Calculated properties

(0001) surface of β-Si$_3$N$_4$ with 6.0 NH$_2$ nm⁻² and 6.0 NH nm⁻², etch step (*N)Si(OH)3 + HCOOH(g) → *NH + Si(OCHO)(OH)3(g) (HCOOH breaking the last Si-N back bond; once the site has reacted with 2 H2O), cell area 1.50 nm²; HSE06-D3(BJ)//r²SCAN+rVV10 (remark: not checked against measurements); E$_{ads}$ of the reactant prior to reaction (more negative = stronger binding) -0.89 eV; energy change of reaction, separated reactants to products after desorption 0.12 eV; energy of the adsorbed products relative to the separated reactants, before desorption -1.14 eV; E$_{des}$ of the gaseous product 1.26 eV
otherwise Cl-covered Si(001)-2×1, reaction SiF4(g) → SiF3* + F* (dissociative adsorption) at the two atoms of one dimer (bare Si and bare Si), 2.36 nm² cell; rev-vdW-DF2//r²SCAN+rVV10 (remark: not checked against measurements); E(pre-reaction complex) − E(surface) − E(gas-phase reactant) -0.30 eV; reaction energy relative to the separated reactants -1.64 eV
hydroxylated α-cristobalite SiO$_2$(101) (4.9 OH/nm², single silanols), etch step (*O)3Si(CH3) + HF(g) → (*O)3SiF + CH4(g) (HF replacing CH3), in-plane cell area of 1.63 nm²; rev-vdW-DF2//r²SCAN+rVV10 (remark: not checked against measurements); E$_{ads}$ = E(surface + reactant) − E(surface) − E(reactant) -0.57 eV; ΣE(isolated products) − ΣE(isolated reactants) -1.26 eV; reaction energy from separated reactants to separated products at the most favorable site found -1.37 eV; reaction energy ΔE$_r$ (free reactants to adsorbed products, desorption excluded) -1.34 eV; desorption energy of the gas-phase product 0.07 eV
otherwise H-covered 4H-SiC(0001) with bilayer steps, reaction SiCl2(g) + CH3* → CH2(SiHCl2)* (insertion in a surface bond) at a surface C atom at a step's edge, a neighbouring C bears H, 2.62 nm² cell; rev-vdW-DF2//r²SCAN+rVV10 (remark: not checked against measurements); adsorption energy before reaction, E(adsorbed) − E(separated) -0.46 eV; reaction energy relative to the separated reactants -1.29 eV
Cl-terminated Si(001)-(2×1), reaction SiH2(g) + Cl* → SiH2Cl* (insertion in a surface bond) at a surface Ge atom next to Si, surface supercell of 2.36 nm²; rev-vdW-DF2//r²SCAN+rVV10 (remark: not checked against measurements; a structure isn't fully relaxed); adsorption energy before reaction, E(adsorbed) − E(separated) -1.83 eV; reaction energy relative to the separated reactants -2.99 eV
hydroxylated monoclinic ZrO$_2$($\bar{1}$11) surface with a bridging OH density of 4.5 nm⁻², reaction O-H* + GaMe3 → O-GaMe2* + CH4 (first ligand exchange), surface supercell of 1.33 nm²; r²SCAN+rVV10 (remark: not checked against measurements); adsorption energy before reaction, E(adsorbed) − E(separated) -1.37 eV; energy change on going from the separated reactants to the separated products -1.09 eV; reaction energy at the most stable site found, from separated reactants to separated products -1.99 eV; E(adsorbed products) − E(separated reactants), before desorption -1.32 eV; product desorption energy 0.23 eV
H-covered GaN(0001), reaction GaH(g) + H* → GaH2* (insertion in a surface bond) at a surface Ga atom, H on three top atoms in four, 1.05 nm² cell; RPBE//r²SCAN+rVV10 (remark: not checked against measurements); adsorption energy before reaction, E(adsorbed) − E(separated) -1.90 eV; reaction energy relative to the separated reactants -1.63 eV
fluorinated α-Al$_2$O$_3$(0001) with 15.3 F/nm², ligand transfer F* + SiCl4 → Cl* + SiFCl3, which hands Cl to a top Al atom (originally bonded to 3 O and 3 F; already with 1 Cl in place of as many F), cell area 1.37 nm²; HSE06-D3(BJ)//r²SCAN+rVV10 (remark: not checked against measurements); E$_{ads}$ of the reactant prior to reaction (more negative = stronger binding) -0.45 eV; energy of the separated products relative to the separated reactants, in the most stable surface configuration found 0.68 eV
fluorinated rutile GeO2(110), with 5.6 terminal F and 5.6 bridging F per nm², etch step *GeF2 + HF(g) → *GeF2-F + H (on 1 O) (HF splitting its H-F bond), at a site with one Ge that starts bonded to O at 1.84, O at 1.84, O at 1.86, O at 1.86, F at 1.92 and F at 1.92 Å, 1.07 nm² cell; HSE06-D3(BJ)//r²SCAN+rVV10 (remark: not checked against measurements; sensitive to the slab's thickness); E$_{ads}$ = E(surface + reactant) − E(surface) − E(reactant) -0.28 eV
Ge(100)-(2×1), with one H on each dimer atom, reaction Ge-H* + Sn(NMe2)4 → Ge-Sn(NMe2)3* + HNMe2 (ligand exchange on a hydrogen-ended surface), 1.28 nm² cell; HSE06-D3(BJ)//r²SCAN+rVV10 (remark: not checked against measurements); adsorption energy before reaction, E(adsorbed) − E(separated) -0.88 eV; energy change on going from the separated reactants to the separated products -1.65 eV; E(adsorbed products) − E(separated reactants), before desorption -1.87 eV; product desorption energy 0.22 eV